First-principles data

gamma-N<sub>3</sub>Nb<sub>4</sub>, Co<sub>Nb</sub> (5-fold site), site fraction 1/20 by hybrid DFT (HSE06) -> electronic density of states near the Fermi level (within about 0.4 eV) 0.305 states/eV per atom, spin polarization near the Fermi level 1.01 %, total magnetic moment per cell 2.194 μB, largest on-site spin moment 2.092 μB
NiAs-type SeTi by r2SCAN+SOC -> electronic density of states near the Fermi level (within about 0.4 eV) 0.671 states/eV per atom
AgLa<sub>5</sub>Sn<sub>2</sub> (I4/mmm) by DFT (PBEsol) -> electronic density of states near the Fermi level (within about 0.4 eV) 1.067 states/eV per atom
PRuSr (P4/nmm), Ru<sub>i</sub> (q = 0), 24-atom supercell by DFT (r2SCAN) -> electronic density of states near the Fermi level (within about 0.4 eV) 0.499 states/eV per atom